Computed values

## potassium molybdenum silver carbide (KMo2AgC2) (P-6m2), +1.5% uniaxial strain along [0001], other dimensions held
PBE results
avg. NN distance r_NN: 2.334 Å
distance from potassium to the closest atom in its first coordination shell: 2.936 Å
maximum first-shell K–neighbour separation r_max: 3.156 Å

## high quartz (silicon dioxide), +2.25% shear strain between [1-100] and [11-20]
PBEsol results
avg. NN distance r_NN: 1.612 Å
distance from silicon to the closest atom in its first coordination shell: 1.610 Å
maximum first-shell Si–neighbour separation r_max: 1.615 Å

## Ge5Si6Sn5 (Cm), +2.25% biaxial strain in the (001) plane, other dimensions held
PBEsol results
avg. NN distance r_NN: 2.513 Å
distance from tin to the closest atom in its first coordination shell: 2.589 Å
maximum first-shell Sn–neighbour separation r_max: 2.792 Å

## HfSi (hafnium monosilicide) (Pnma), on the lattice of TiSi
PBEsol results
avg. NN distance r_NN: 2.452 Å
average nearest-neighbor distance at the 7-coordinate Hf site: 2.606 Å

## Hg4SSe2Te (P3m1), on the lattice of Cd4SSe2Te
PBE results
avg. NN distance r_NN: 2.667 Å
average nearest-neighbor distance at the 4-coordinate Hg site: 2.706 Å

## GaBN2 (P3m1), +1.6% biaxial strain in the (0001) plane, other dimensions held
r2SCAN results
avg. NN distance r_NN: 1.679 Å
distance from boron to the closest atom in its first coordination shell: 1.505 Å
maximum first-shell B–neighbour separation r_max: 1.535 Å

## Sc2SeTe2, 2D slab, +1.2% uniaxial strain in its plane, at right angles to a shortest lattice vector
PBEsol results
avg. NN distance r_NN: 2.767 Å
vertical height h between the lowest and highest atoms: 6.616 Å
distance from scandium to the closest atom in its first coordination shell: 2.616 Å
maximum first-shell Sc–neighbour separation r_max: 3.014 Å
transverse in-plane strain ε_trans: -0.268 %

## SSe2TeZr2 (P3m1), +2% uniaxial strain along [1-100], other dimensions held
PBE+D3(BJ) results
avg. NN distance r_NN: 2.696 Å
distance from tellurium to the closest atom in its first coordination shell: 2.919 Å
maximum first-shell Te–neighbour separation r_max: 2.943 Å

## intermetallic Ni3Sn2Bi2 (C2/m), +4.5% biaxial strain in the (001) plane, other dimensions held
r2SCAN results
avg. NN distance r_NN: 2.733 Å
distance from tin to the closest atom in its first coordination shell: 2.731 Å
maximum first-shell Sn–neighbour separation r_max: 2.851 Å

## SnSe2 (tin(IV) selenide), 2D slab
LDA results
avg. NN distance r_NN: 2.685 Å
vertical height h between the lowest and highest atoms: 3.156 Å
lattice parameter along the a axis: 3.763 Å
average nearest-neighbor distance at the 8-coordinate Sn site: 2.955 Å

## tin silicide (SnSi2) (Cm), on the lattice of GeSi2
PBEsol results
avg. NN distance r_NN: 2.339 Å
average nearest-neighbor distance at the 4-coordinate Sn site: 2.474 Å

## iron gallium telluride (FeGa2Te4) (P-42m), +3% biaxial strain in the (001) plane, other dimensions held
PBEsol results
remark: not the ground state
avg. NN distance r_NN: 2.611 Å
distance from iron to the closest atom in its first coordination shell: 2.583 Å
maximum first-shell Fe–neighbour separation r_max: 2.583 Å

## HfTiO4 (hafnium titanate) (Pmmm), +6.75% shear strain between [100] and [001]
PBEsol results
avg. NN distance r_NN: 1.984 Å
distance from hafnium to the closest atom in its first coordination shell: 2.012 Å
maximum first-shell Hf–neighbour separation r_max: 2.081 Å

## intermetallic LiAg7 (Fm-3m), +1.5% shear strain between [001] and [110]
LDA results
avg. NN distance r_NN: 2.800 Å
distance from silver to the closest atom in its first coordination shell: 2.800 Å
maximum first-shell Ag–neighbour separation r_max: 2.829 Å

## zinc indium aluminum oxide (Zn3InAlO6) (R3m), +1.5% uniaxial strain along [11-20], other dimensions held
PBE results
avg. NN distance r_NN: 1.983 Å
distance from indium to the closest atom in its first coordination shell: 2.207 Å
maximum first-shell In–neighbour separation r_max: 2.221 Å

## titanium niobium nitride (TiNb2N3) (P-3m1), on the lattice of HfNb2N3
PBEsol results
avg. NN distance r_NN: 2.198 Å
average nearest-neighbor distance at the 6-coordinate Ti site: 2.167 Å